First-principles data

With isotropic Eliashberg theory in PBEsol, we obtain for KGa$_{2}$ (space group Imma) an isotropic Eliashberg T$_{c}$ of 7.2 K.